Calculated properties

Q: What does optB88-vdW//r²SCAN+rVV10 give for the reaction O-H* + SiMe2(nOct)(NMe2) → O-SiMe2(nOct)* + HNMe2 (SiMe2(nOct)(NMe2) = (dimethylamino)dimethyl(octyl)silane) on amorphous HfO2 with 6.7 OH per nm² (2.39 nm² cell) (remark: r2SCAN+rVV10 missed its lab check on barriers; a lower path may exist; includes a rearrangement of the surface; one patch of a glass that a learned potential made)?
A: The E_TS − E_IS, with the adsorbed state as initial state (IS) is 1.52 eV.

Q: What does r²SCAN+rVV10 give for the reaction [C6H12S]H* + RuO4 → [C6H12S]ORuO2(OH)* at a full inhibitor layer of hexanethiol (bound by HexSH → C6H13S* + ½ H2; 5.6 per nm²) on bare TiN(100) (1.78 nm² cell) (remark: not checked against measurements)?
A: The ΔE, separated reactants → adsorbed products is -1.38 eV.

Task: estimate the rev-vdW-DF2//r²SCAN+rVV10 result for the reaction MoCl5 → MoCl4* + Cl* at a full inhibitor layer of (3-aminopropyl)triethoxysilane (bound by APTES → SiC7H18NO2* + C2H5O*; 1.3 per nm²), less one molecule per cell, on W(110) (clean surface) (simulation cell cross-section 1.48 nm²) (remark: not checked against measurements).
Answer: ΔE‡ relative to the separated reactants -6.47 eV and TS energy on the inhibited surface relative to that on the uninhibited surface, each at its best site -0.33 eV

Task: estimate the transition-state theory on ωB97M-V//r²SCAN+rVV10 result for trihydrido(trimethylamine)aluminium adsorbed on a full inhibitor layer of (dimethylamino)trimethylsilane (bound by SiMe3(NMe2) + H* → SiC3H9* + C2H7N; 2.8 per nm²), less one molecule per cell, on a-SiO2 (4.1 OH/nm²) (simulation cell cross-section 1.45 nm²) (remark: not checked against measurements; one patch of a glass that a learned potential made; the slab has a lower form; with estimated vibrations).
Answer: Arrhenius activation energy E_a,des for desorption of the intact molecule, T = 250 °C 0.56 eV, log10 k_des (k_des in s⁻¹) for desorption of the intact molecule at 150 °C 9.7, log10 k_des (k_des in s⁻¹) for desorption of the intact molecule at 250 °C 11.0 and log10 k_des (k_des in s⁻¹) for desorption of the intact molecule at 350 °C 11.8

Task: estimate the transition-state theory on rev-vdW-DF2//r²SCAN+rVV10 result for bis(ethylbenzene)molybdenum adsorbed on Cu(111) (clean surface) (1.48 nm² periodic slab, gas held at 10 Pa) (remark: this method missed its lab check on desorption; a structure isn't fully relaxed; crowded by its periodic images; the adsorbed molecule is an ion).
Answer: log10 of the equilibrium site occupancy (fraction of sites) by the intact molecule at 250 °C, neglecting reactions -1.5

Q: What does transition-state theory on rev-vdW-DF2//r²SCAN+rVV10 give for H2O adsorbed on a full inhibitor layer of methanesulfonic acid (bound by MeSO3H → CH3SO3* + ½ H2; 5.7 per nm²) on bare Ru(0001) (1.57 nm² cell, gas at 10 Pa) (remark: r2SCAN+rVV10 missed its lab check on layers' densities and losses; the reference surface relaxed to a lower form)?
A: The log10 of the equilibrium site occupancy (fraction of sites) by the intact molecule at 250 °C, neglecting reactions is -6.5.